DFT results

We ran scalar-relativistic ωB97M-V on an isolated neutral Ni–Ga atom pair (lowest electronic state found, head-on collision, by centre-of-mass energy) (remark: not checked against measurements) and found that its r$_{min}$(E = 1000 eV) is 0.546 Å and its r$_{min}$(E = 3000 eV) is 0.3862 Å. When an isolated neutral Sn–W atom pair (lowest electronic state found, head-on collision, by centre-of-mass energy) is calculated with scalar-relativistic ωB97M-V (remark: not checked against measurements; lacks spin-orbit coupling, which matters here), the r$_{min}$(E = 1 eV) is 2.074 Å, the r$_{min}$(E = 3 eV) is 1.967 Å, the r$_{min}$(E = 10 eV) is 1.769 Å, the r$_{min}$(E = 30 eV) is 1.532 Å and the r$_{min}$(E = 100 eV) is 1.245 Å. We ran scalar-relativistic PBE0 on an isolated neutral Fe–Ir atom pair (lowest electronic state found, head-on collision, by centre-of-mass energy) (remark: not checked against measurements) and found that its r$_{min}$(E = 300 eV) is 0.853 Å, its r$_{min}$(E = 1000 eV) is 0.645 Å and its r$_{min}$(E = 3000 eV) is 0.469 Å. When an isolated neutral O–Zr atom pair (lowest electronic state found, head-on collision, by centre-of-mass energy) is calculated with scalar-relativistic Hartree-Fock (remark: not checked against measurements), the r$_{min}$(E = 1000 eV) is 0.4334 Å and the r$_{min}$(E = 3000 eV) is 0.282 Å. We ran scalar-relativistic ωB97M-V on an isolated neutral Ge–Pt atom pair (lowest electronic state found, head-on collision, by centre-of-mass energy) (remark: not checked against measurements) and found that its r$_{min}$(E = 1000 eV) is 0.674 Å and its r$_{min}$(E = 3000 eV) is 0.4988 Å. When an isolated neutral Sc–Kr atom pair (lowest electronic state found, head-on collision, by centre-of-mass energy) is calculated with scalar-relativistic PBE0 (remark: not checked against measurements), the r$_{min}$(E = 1000 eV) is 0.549 Å and the r$_{min}$(E = 3000 eV) is 0.3801 Å. We ran scalar-relativistic MP2 on an isolated neutral B–Te atom pair (lowest electronic state found, head-on collision, by centre-of-mass energy) (remark: not checked against measurements) and found that its r$_{min}$(E = 1 eV) is 1.500 Å, its r$_{min}$(E = 3 eV) is 1.445 Å, its r$_{min}$(E = 10 eV) is 1.317 Å, its r$_{min}$(E = 30 eV) is 1.123 Å, its r$_{min}$(E = 100 eV) is 0.850 Å and its r$_{min}$(E = 300 eV) is 0.622 Å. When an isolated neutral Br–In atom pair (lowest electronic state found, head-on collision, by centre-of-mass energy) is calculated with scalar-relativistic MP2 (remark: not checked against measurements), the r$_{min}$(E = 1000 eV) is 0.668 Å and the r$_{min}$(E = 3000 eV) is 0.4718 Å. We ran scalar-relativistic CCSD(T) on an isolated pair of neutral H and K atoms (lowest electronic state found, head-on collision, by centre-of-mass energy) (remark: not checked against measurements; less sure, as one determinant describes the pair poorly) and found that its r$_{min}$(E = 300 eV) is 0.2659 Å. We ran scalar-relativistic r2SCAN on an isolated neutral V–Cs atom pair (lowest electronic state found, head-on collision, by centre-of-mass energy) (remark: not checked against measurements; r2SCAN's free V atom has a configuration that isn't the lowest in CCSD(T)) and found that its r$_{min}$(E = 1 eV) is 2.190 Å, its r$_{min}$(E = 3 eV) is 2.001 Å, its r$_{min}$(E = 10 eV) is 1.724 Å, its r$_{min}$(E = 30 eV) is 1.447 Å and its r$_{min}$(E = 100 eV) is 1.138 Å. When an isolated neutral O–Pd atom pair (lowest electronic state found, head-on collision, by centre-of-mass energy) is calculated with scalar-relativistic LDA (remark: not checked against measurements), the r$_{min}$(E = 1 eV) is 1.360 Å, the r$_{min}$(E = 3 eV) is 1.314 Å, the r$_{min}$(E = 10 eV) is 1.207 Å, the r$_{min}$(E = 30 eV) is 1.051 Å, the r$_{min}$(E = 100 eV) is 0.837 Å and the r$_{min}$(E = 300 eV) is 0.645 Å. When an isolated neutral In–Au atom pair (lowest electronic state found, head-on collision, by centre-of-mass energy) is calculated with scalar-relativistic LDA (remark: not checked against measurements), the r$_{min}$(E = 1000 eV) is 0.757 Å and the r$_{min}$(E = 3000 eV) is 0.557 Å. When an isolated neutral Na–Ag atom pair (lowest electronic state found, head-on collision, by centre-of-mass energy) is calculated with scalar-relativistic CCSD(T) (remark: not checked against measurements), the r$_{min}$(E = 1 eV) is 1.852 Å, the r$_{min}$(E = 3 eV) is 1.711 Å, the r$_{min}$(E = 10 eV) is 1.481 Å, the r$_{min}$(E = 30 eV) is 1.244 Å, the r$_{min}$(E = 100 eV) is 0.977 Å and the r$_{min}$(E = 300 eV) is 0.727 Å. When an isolated neutral Mn–Cd atom pair (lowest electronic state found, head-on collision, by centre-of-mass energy) is calculated with scalar-relativistic Hartree-Fock (remark: not checked against measurements), the r$_{min}$(E = 1000 eV) is 0.608 Å and the r$_{min}$(E = 3000 eV) is 0.4291 Å. When an isolated neutral Nb–Sb atom pair (lowest electronic state found, head-on collision, by centre-of-mass energy) is calculated with scalar-relativistic PBE0 (remark: not checked against measurements), the r$_{min}$(E = 1 eV) is 2.021 Å, the r$_{min}$(E = 3 eV) is 1.934 Å, the r$_{min}$(E = 10 eV) is 1.758 Å, the r$_{min}$(E = 30 eV) is 1.521 Å, the r$_{min}$(E = 100 eV) is 1.224 Å and the r$_{min}$(E = 300 eV) is 0.951 Å. When an isolated neutral Mn–Sb atom pair (lowest electronic state found, head-on collision, by centre-of-mass energy) is calculated with scalar-relativistic CCSD(T) (remark: not checked against measurements), the r$_{min}$(E = 1 eV) is 2.082 Å, the r$_{min}$(E = 3 eV) is 1.920 Å, the r$_{min}$(E = 10 eV) is 1.676 Å, the r$_{min}$(E = 30 eV) is 1.412 Å, the r$_{min}$(E = 100 eV) is 1.124 Å and the r$_{min}$(E = 300 eV) is 0.862 Å. We ran scalar-relativistic r2SCAN on an isolated pair of neutral Mg and Si atoms (lowest electronic state found, head-on collision, by centre-of-mass energy) (remark: not checked against measurements) and found that its r$_{min}$(E = 1000 eV) is 0.3659 Å and its r$_{min}$(E = 3000 eV) is 0.225 Å. We ran scalar-relativistic CCSD(T) on an isolated neutral Co–Tl atom pair (lowest electronic state found, head-on collision, by centre-of-mass energy) (remark: not checked against measurements; lacks spin-orbit coupling, which matters here) and found that its r$_{min}$(E = 1 eV) is 2.018 Å, its r$_{min}$(E = 3 eV) is 1.883 Å, its r$_{min}$(E = 10 eV) is 1.668 Å and its r$_{min}$(E = 100 eV) is 1.143 Å. We ran scalar-relativistic MP2 on an isolated neutral Nb–Ta atom pair (lowest electronic state found, head-on collision, by centre-of-mass energy) (remark: not checked against measurements) and found that its r$_{min}$(E = 300 eV) is 0.929 Å, its r$_{min}$(E = 1000 eV) is 0.701 Å and its r$_{min}$(E = 3000 eV) is 0.518 Å. When an isolated neutral Cu–I atom pair (lowest electronic state found, head-on collision, by centre-of-mass energy) is calculated with scalar-relativistic PBE0 (remark: not checked against measurements), the r$_{min}$(E = 1 eV) is 1.791 Å, the r$_{min}$(E = 3 eV) is 1.714 Å, the r$_{min}$(E = 10 eV) is 1.555 Å, the r$_{min}$(E = 30 eV) is 1.348 Å, the r$_{min}$(E = 100 eV) is 1.095 Å and the r$_{min}$(E = 300 eV) is 0.874 Å. We ran scalar-relativistic PBE0 on an isolated pair of neutral Sb atoms (lowest electronic state found, head-on collision, by centre-of-mass energy) (remark: not checked against measurements) and found that its r$_{min}$(E = 1000 eV) is 0.736 Å and its r$_{min}$(E = 3000 eV) is 0.531 Å. We ran scalar-relativistic LDA on an isolated neutral Ti–Fe atom pair (lowest electronic state found, head-on collision, by centre-of-mass energy) (remark: not checked against measurements) and found that its r$_{min}$(E = 1 eV) is 1.278 Å, its r$_{min}$(E = 3 eV) is 1.249 Å, its r$_{min}$(E = 10 eV) is 1.175 Å, its r$_{min}$(E = 30 eV) is 1.053 Å, its r$_{min}$(E = 100 eV) is 0.865 Å and its r$_{min}$(E = 300 eV) is 0.684 Å. When an isolated neutral Y–Hf atom pair (lowest electronic state found, head-on collision, by centre-of-mass energy) is calculated with scalar-relativistic ωB97M-V (remark: not checked against measurements; lacks spin-orbit coupling, which matters here), the r$_{min}$(E = 1 eV) is 2.035 Å, the r$_{min}$(E = 3 eV) is 1.904 Å, the r$_{min}$(E = 10 eV) is 1.697 Å, the r$_{min}$(E = 30 eV) is 1.459 Å and the r$_{min}$(E = 100 eV) is 1.179 Å. When an isolated neutral Ne–Re atom pair (lowest electronic state found, head-on collision, by centre-of-mass energy) is calculated with scalar-relativistic Hartree-Fock (remark: not checked against measurements; lacks spin-orbit coupling, which matters here), the r$_{min}$(E = 1 eV) is 2.287 Å, the r$_{min}$(E = 3 eV) is 1.880 Å, the r$_{min}$(E = 10 eV) is 1.533 Å, the r$_{min}$(E = 30 eV) is 1.251 Å and the r$_{min}$(E = 100 eV) is 0.957 Å. We ran scalar-relativistic MP2 on an isolated pair of neutral K and Au atoms (lowest electronic state found, head-on collision, by centre-of-mass energy) (remark: not checked against measurements) and found that its r$_{min}$(E = 1 eV) is 1.962 Å, its r$_{min}$(E = 3 eV) is 1.845 Å, its r$_{min}$(E = 10 eV) is 1.625 Å, its r$_{min}$(E = 30 eV) is 1.379 Å, its r$_{min}$(E = 100 eV) is 1.099 Å and its r$_{min}$(E = 300 eV) is 0.859 Å. We ran scalar-relativistic Hartree-Fock on an isolated neutral Na–Ir atom pair (lowest electronic state found, head-on collision, by centre-of-mass energy) (remark: not checked against measurements) and found that its r$_{min}$(E = 300 eV) is 0.758 Å, its r$_{min}$(E = 1000 eV) is 0.536 Å and its r$_{min}$(E = 3000 eV) is 0.3685 Å. We ran scalar-relativistic PBE0 on an isolated neutral Al–Ta atom pair (lowest electronic state found, head-on collision, by centre-of-mass energy) (remark: not checked against measurements) and found that its r$_{min}$(E = 300 eV) is 0.778 Å, its r$_{min}$(E = 1000 eV) is 0.550 Å and its r$_{min}$(E = 3000 eV) is 0.3815 Å. When an isolated neutral Sc–Nb atom pair (lowest electronic state found, head-on collision, by centre-of-mass energy) is calculated with scalar-relativistic LDA (remark: not checked against measurements), the r$_{min}$(E = 1000 eV) is 0.570 Å and the r$_{min}$(E = 3000 eV) is 0.3918 Å. We ran scalar-relativistic MP2 on an isolated pair of neutral Pd and Pt atoms (lowest electronic state found, head-on collision, by centre-of-mass energy) (remark: not checked against measurements; lacks spin-orbit coupling, which matters here) and found that its r$_{min}$(E = 1 eV) is 1.895 Å, its r$_{min}$(E = 3 eV) is 1.818 Å, its r$_{min}$(E = 10 eV) is 1.662 Å, its r$_{min}$(E = 30 eV) is 1.466 Å and its r$_{min}$(E = 100 eV) is 1.212 Å. We ran scalar-relativistic CCSD(T) on an isolated neutral Tl–Bi atom pair (lowest electronic state found, head-on collision, by centre-of-mass energy) (remark: not checked against measurements; lacks spin-orbit coupling, which matters here) and found that its r$_{min}$(E = 1 eV) is 2.258 Å, its r$_{min}$(E = 3 eV) is 2.104 Å, its r$_{min}$(E = 10 eV) is 1.867 Å, its r$_{min}$(E = 30 eV) is 1.620 Å and its r$_{min}$(E = 100 eV) is 1.339 Å. When an isolated pair of neutral Cd and Re atoms (lowest electronic state found, head-on collision, by centre-of-mass energy) is calculated with scalar-relativistic CCSD(T) (remark: not checked against measurements; lacks spin-orbit coupling, which matters here; less sure, as one determinant describes the pair poorly), the r$_{min}$(E = 1 eV) is 2.434 Å. When an isolated neutral K–La atom pair (lowest electronic state found, head-on collision, by centre-of-mass energy) is calculated with scalar-relativistic MP2 (remark: not checked against measurements; less sure, as one determinant describes the pair poorly), the r$_{min}$(E = 3000 eV) is 0.4168 Å.